Rb2SiBrCl5 (space group I4mm, tetragonal) by r2SCAN+rVV10 shifted to the HSE06 gap => photon energy at which the direct absorption coefficient reaches 1 μm⁻¹ 4.46 eV, computed offset of the absorption onset above the band gap 0.62 eV, photon energy at which the direct absorption coefficient reaches 10 μm⁻¹ 5.88 eV, coefficient of direct absorption for 589 nm light 0.00 per μm, ideal solar cell efficiency for a 0.5 μm thick absorber with direct absorption only 0.0 %
ScZrCo2 (space group P4/mmm, tetragonal) by r2SCAN meta-GGA => reflectance (λ = 450 nm) 51 %, reflectance (λ = 550 nm) 47 %, reflectance (λ = 633 nm) 45 %, reflectance (λ = 650 nm) 45 %
Fr3UCl6 (space group P21/c) by r2SCAN+U => modulus of the U atomic spin moment with SO coupling 2.61 μ_B, spin contribution to the total magnetic moment with SOC 2.90 μB per formula unit
Sc3Ir2 (space group P-3m1) by r2SCAN meta-GGA => Sc 3d contribution to N(EF) in states per eV per Sc atom 0.78, Ir 5d contribution to N(EF) in states per eV per Ir atom 0.11
Pr2H2I3Br (space group P3m1) by r2SCAN+rVV10 shifted to the HSE06 gap => no(589 nm) 2.36, refractive index at 589 nm for light polarized along c 2.30
TaRhGa2 (space group P4/mmm, tetragonal) by r2SCAN meta-GGA => reflectance (λ = 450 nm) 47 %, reflectance (λ = 550 nm) 56 %, reflectance (λ = 633 nm) 56 %, reflectance (λ = 650 nm) 58 %
YPd2Al (space group R-3m) by r2SCAN meta-GGA => Drude plasma energy ħΩ_p 6.14 eV, vF,rms 7.39 ×10⁵ m/s, product of electrical resistivity ρ and carrier mean free path λ 10.3 ×10⁻¹⁶ Ω m², lowest plasma frequency ωp 4.43 eV, maximum plasma energy ħω_p 6.84 eV, product of resistivity and electron mean free path along the most favourable axis 8.57 ×10⁻¹⁶ Ω m²
NaCaSiO3(OH) (space group P2_1, monoclinic) by r2SCAN meta-GGA => electron effective mass 0.48 m_e
BaReO4F (space group C2/m, monoclinic) by r2SCAN meta-GGA => Re quadrupolar coupling constant CQ (absolute value) 1013 MHz, highest pure quadrupole resonance frequency of rhenium 292 MHz, electric field gradient Vzz at F 4.21 ×10²¹ V/m², F-site field-gradient asymmetry parameter 0.33
NaOs2F11 (space group I4/mcm, tetragonal) by r2SCAN meta-GGA => first-neighbor distance r(Os–F) 1.82 Å, first-neighbor distance r(Na–F) 2.52 Å
Sr2ErReO6 (space group Fm-3m, cubic) by r2SCAN meta-GGA => elastic modulus c11 308 GPa, elastic modulus c12 90.3 GPa, elastic modulus c44 47.3 GPa
Sr2MgZn3Ge4 (space group P-4m2, tetragonal) by r2SCAN meta-GGA => reflection dip wavelength λ_dip 630 nm, reflectance at the dip 42 %